Calculated properties

## Mo2 Se8 Ta1 W1 (Pmm2, orthorhombic)
LDA results
remark: doubtful: it includes the strain energy of another functional's geometry
energy of mixing from TaW3Se8 and TaMo3Se8 in the Pmm2 structure: -1.005 meV/atom